First-principles data

Al4Ir2Fe (#123) by DFT (r2SCAN) => volume 14 Å³ per atom